Computed values

- wurtzite gallium nitride [P63mc], Be_Ga–v_N complex, charge +1, spin 1/2, about C3v symmetry, nucleus: Ga with 3 N at 1.90 to 1.91 Å, with the most spin, mean of 3 alike: r²SCAN on HSE06 geometries (remark: this charge is never the stable one) quadrupole coupling eQVzz/h of ⁶⁹Ga 74.0 MHz, net spin on the atom (in its Voronoi cell) 0.185 electrons
- monoclinic gallium oxide, Ge_Ga–Mg_Ga complex, charge +1, spin 1/2, on the Ga site with 4 O at a mean 1.84 Å and the Ga site with 6 O at a mean 2.00 Å, about C1 symmetry, nucleus: Ga with 4 O at 1.82 to 1.91 Å, 3.27 Å from the atom with the most spin: PBEsol on HSE06 geometries (remark: the sign means little, as η is near 1) quadrupole coupling eQVzz/h of ⁶⁹Ga 23.5 MHz
- alpha-alumina [R-3c], Ca_Al–Ga_Al complex, charge 0, spin 1/2, about C1 symmetry, nucleus: Ga with 5 O at 1.84 to 2.10 Å, part of the defect, 2.3 Å from the atom with the most spin: r²SCAN on HSE06 geometries quadrupole coupling eQVzz/h of ⁶⁹Ga 22.6 MHz, net spin on the atom (in its Voronoi cell) -0.005 electrons